Calculated properties

orthorhombic NiGe in Pnma, (001) surface, 11.5 Å film by GGA-PBE → work function 4.36 eV
LuIn3 in Pm-3m, (111) surface, 10.4 Å film by SCAN → work function 4.15 eV
L11 PtPd (11-20) surface in R-3m, 5.6 Å film by GGA-PBE → work function 5.23 eV
Al3 Cu4 (11-20) surface in R-3m, 6.7 Å film by GGA-PBE → work function 4.03 eV
As1 Nb2 P1 (010) surface in Imm2, 15.3 Å film by LDA → work function 4.78 eV
Ag1 Cu1 In4 (100) surface in I422, 6.8 Å film by GGA-PBEsol → work function 4.18 eV
C1 N2 Zr3 (10-10) surface in P-3m1, 5.6 Å film by GGA-PBEsol → work function 3.57 eV
Mo (molybdenum), (001) face, 4.7 Å film by GGA-PBEsol → work function 4.15 eV; vs observed: work function = 4.53 eV (bcc, single crystal, (001) face)
As1 Mo2 P1 (100) surface in Pmn2_1, 6.5 Å film by GGA-PBEsol → work function 4.45 eV
TaVH in Cm, (010) surface, 8.1 Å film by GGA-PBE → work function 3.69 eV
MnP-type nickel monosilicide (001) surface, 5.6 Å film by r²SCAN → work function 4.35 eV; vs observed: NiSi (Pnma): work function = 4.82 eV
Al2 As4 Ga3 Sb1 (010) surface in Imm2, 6.2 Å film by GGA-PBEsol (remark: doubtful) → work function 4.78 eV
N3 Nb1 Ti2 (110) surface in I4/mmm, 8.6 Å film by WC → work function 2.96 eV
Al1 As2 In1 (10-10) surface in P-3m1, 6.7 Å film by PBEsol+D3(BJ) → work function 5.05 eV
Sn in Ia-3, (110) surface, 11.2 Å film, hydrogen-capped by GGA-PBE → work function 4.40 eV
Ag (elemental silver), (001) face, 16.2 Å film by GGA-PBE → work function 4.08 eV; vs observed: work function = 4.64 eV (fcc, single crystal, (001) face)
Hf4CN in Cmmm, (010) surface, 11.4 Å film by GGA-PBE → work function 3.47 eV
Au1 Sn2 (111) surface in Fm-3m, 3.8 Å film by revPBE → work function 4.20 eV
Au2 Ba1 (11-20) surface in P6/mmm, 4.8 Å film by GGA-PBEsol → work function 3.96 eV
VSiC2 in P3m1, (11-20) surface, 6.3 Å film by LDA → work function 4.64 eV
Cd1 Hf2 (001) surface in I4/mmm, 20.6 Å film by GGA-PBE → work function 4.16 eV
Al2 Nb1 Ru4 Ti1 (10-10) surface in R-3m, 6.2 Å film by r²SCAN → work function 4.20 eV
BaAgNiP2 in I-4m2, (100) surface, 4.1 Å film by LDA → work function 4.60 eV
Hf3 Se8 Ta1 in C2/m, ultrathin sheet, 1 layer by PBE+D3(BJ) → work function 4.98 eV